At the r2SCAN+rVV10 level, a surface Y atom (bonded to 5 O, and to O of the adsorbate; 0.8 Å below the adsorbate-free surface's top heavy atom; one of 2 alike) beside reacted MeOH (split into CH3O (on Y) and H (on O)) on bare bixbyite Y2O3(111) (coverage 0.52 per nm²) (remark: other products may be lower) shows a shortest Y–O bond length of 2.17 Å, a largest bond length d(Y–O) of 2.45 Å and a d(Y–O_ads) of 2.39 Å.